{"compound": "non-crystalline SiO₂ with 4.1 surface OH groups per square nanometer", "system": "reaction imidazole → N2C3H3* + H* (by N-H scission, opening one of the surface's Si-O bonds), 1.45 nm² cell, gas at 10 Pa", "method": "transition-state theory on r2SCAN+rVV10", "remark": "this method missed its lab check on sticking probabilities; one patch of a glass that a learned potential made; the product can fall back, so it assumes a further step that takes 1 s; the slab has a lower form; with estimated vibrations", "log10 of the site-normalised net rate (s⁻¹) at 150 °C, parallel reactions not considered": -15.1, "log10 of the site-normalised net rate (s⁻¹) at 250 °C, parallel reactions not considered": -12.8, "log10 of the site-normalised net rate (s⁻¹) at 350 °C, parallel reactions not considered": -13.0, "log10 of the site-normalised net rate (s⁻¹) at 450 °C, parallel reactions not considered": -13.2}
{"compound": "amorphous Si₃N₄ film surface with NH₂ and NH site densities of 4.3 and 4.3 nm⁻², respectively", "system": "reaction Mo(CO)6 → Mo(CO)5* + CO at a full inhibitor layer of butylamine (bound by BuNH2 → C4H11N*; 1.7 per nm²), less one molecule per cell,, 1.16 nm² cell, gas at 10 Pa", "method": "transition-state theory on HSE06-D3(BJ)//r2SCAN+rVV10", "remark": "not checked against measurements; its edge-sharing tetrahedra may be unusually reactive; one patch of a glass that a learned potential made; the slab has a lower form; with estimated vibrations", "log10 of the site-normalised net rate (s⁻¹) at 150 °C, parallel reactions not considered": -7.2, "log10 of the site-normalised net rate (s⁻¹) at 250 °C, parallel reactions not considered": -5.9, "log10 of the site-normalised net rate (s⁻¹) at 350 °C, parallel reactions not considered": -5.0}